First-principles data

half-Heusler CoMnTe by r2SCAN meta-GGA => absorption of a small sphere in water (400 to 700 nm) 10 μm²/μm³, absorption of a small sphere in water (700 to 1350 nm) 5.7 μm²/μm³
Y₅P₄S (space group I4/m, #87) by r2SCAN meta-GGA => absorption of a small sphere in water (400 to 700 nm) 10 μm²/μm³, absorption of a small sphere in water (700 to 1350 nm) 12 μm²/μm³
La₂Zn₅Al (space group Cmcm, #63) by r2SCAN meta-GGA => absorption of a small sphere in water (400 to 700 nm) 16 μm²/μm³, absorption of a small sphere in water (700 to 1350 nm) 5.3 μm²/μm³
Y₃Ti₃Rh₉Si₂ (space group P6̄2m, #189) by r2SCAN meta-GGA => absorption of a small sphere in water (400 to 700 nm) 12 μm²/μm³, absorption of a small sphere in water (700 to 1350 nm) 4.5 μm²/μm³
HfTi₂Mo (space group P4/mmm, #123) by r2SCAN meta-GGA => absorption of a small sphere in water (400 to 700 nm) 13 μm²/μm³, absorption of a small sphere in water (700 to 1350 nm) 5.0 μm²/μm³
Y₃CoGa₅ (space group P6̄2m, #189) by r2SCAN meta-GGA => absorption of a small sphere in water (400 to 700 nm) 12 μm²/μm³, absorption of a small sphere in water (700 to 1350 nm) 4.5 μm²/μm³
ZrIr₃Si₂ (space group C2/m, #12) by r2SCAN meta-GGA => absorption of a small sphere in water (400 to 700 nm) 11 μm²/μm³, absorption of a small sphere in water (700 to 1350 nm) 4.6 μm²/μm³
LaMgSn₂ (space group P4/mmm, #123) by r2SCAN meta-GGA => absorption of a small sphere in water (400 to 700 nm) 20 μm²/μm³, absorption of a small sphere in water (700 to 1350 nm) 4.5 μm²/μm³
NiCu₃Zn₄ (space group P4/mmm, #123) by r2SCAN meta-GGA => absorption of a small sphere in water (400 to 700 nm) 24 μm²/μm³, absorption of a small sphere in water (700 to 1350 nm) 1.8 μm²/μm³
ordered Hf₀.₂Ti₀.₈Mn (space group P4/mmm, #123) by r2SCAN meta-GGA => absorption of a small sphere in water (400 to 700 nm) 14 μm²/μm³, absorption of a small sphere in water (700 to 1350 nm) 7.1 μm²/μm³
SrCu₄Ge₂ (space group Cmmm, #65) by r2SCAN meta-GGA => absorption of a small sphere in water (400 to 700 nm) 23 μm²/μm³, absorption of a small sphere in water (700 to 1350 nm) 7.6 μm²/μm³
ScCoAl₃ (space group Pnma, #62) by r2SCAN meta-GGA => absorption of a small sphere in water (400 to 700 nm) 14 μm²/μm³, absorption of a small sphere in water (700 to 1350 nm) 7.3 μm²/μm³
Pr₂MoC₂ (space group P4₂/mnm, #136) by r2SCAN meta-GGA => absorption of a small sphere in water (400 to 700 nm) 15 μm²/μm³, absorption of a small sphere in water (700 to 1350 nm) 5.4 μm²/μm³
La₄PdTe₃ (space group Cmmm, #65) by r²SCAN+rVV10 => absorption of a small sphere in water (400 to 700 nm) 13 μm²/μm³, absorption of a small sphere in water (700 to 1350 nm) 15 μm²/μm³
NiCu₅Al₂ (space group P4/mmm, #123) by r2SCAN meta-GGA => absorption of a small sphere in water (400 to 700 nm) 23 μm²/μm³, absorption of a small sphere in water (700 to 1350 nm) 3.5 μm²/μm³
TaSe₂ (space group R3̄m, #166) by r²SCAN+rVV10 => absorption of a small sphere in water (400 to 700 nm) 24 μm²/μm³, absorption of a small sphere in water (700 to 1350 nm) 5.8 μm²/μm³
Mg₆AgZn₂ (space group P3̄m1, #164) by r2SCAN meta-GGA => absorption of a small sphere in water (400 to 700 nm) 6.3 μm²/μm³, absorption of a small sphere in water (700 to 1350 nm) 1.5 μm²/μm³
NaAg5Br8 (space group I-4) by r²SCAN+rVV10 => absorption of a small sphere in water (400 to 700 nm) 4.3 μm²/μm³, absorption of a small sphere in water (700 to 1350 nm) 21 μm²/μm³
Ti₂Ni₂Zn₃ (space group R3̄m, #166) by r2SCAN meta-GGA => absorption of a small sphere in water (400 to 700 nm) 15 μm²/μm³, absorption of a small sphere in water (700 to 1350 nm) 4.1 μm²/μm³
Y₃Au₄Zn₄ (space group Immm, #71) by r2SCAN meta-GGA => absorption of a small sphere in water (400 to 700 nm) 30 μm²/μm³, absorption of a small sphere in water (700 to 1350 nm) 4.3 μm²/μm³
LaZr₄N₆ (space group Cmcm, #63) by r2SCAN meta-GGA => absorption of a small sphere in water (400 to 700 nm) 2.8 μm²/μm³, absorption of a small sphere in water (700 to 1350 nm) 14 μm²/μm³
Mg₂RhZn₃ (space group R3̄m, #166) by r2SCAN meta-GGA => absorption of a small sphere in water (400 to 700 nm) 15 μm²/μm³, absorption of a small sphere in water (700 to 1350 nm) 5.5 μm²/μm³
Ni7Cu (space group Fm-3m) by r2SCAN meta-GGA => absorption of a small sphere in water (400 to 700 nm) 15 μm²/μm³, absorption of a small sphere in water (700 to 1350 nm) 3.6 μm²/μm³
ordered ZrGe₀.₂₅Si₀.₇₅ (space group Pm, #6) by r2SCAN meta-GGA => absorption of a small sphere in water (400 to 700 nm) 14 μm²/μm³, absorption of a small sphere in water (700 to 1350 nm) 5.0 μm²/μm³